Computed values

Q: What does MACE-MPA-0 (machine-learned potential) give for tetragonal In5P2Sb3 (space group I-4m2, tetragonal) (remark: without LO-TO splitting)?
A: The highest Γ-point phonon frequency is 275 1/cm.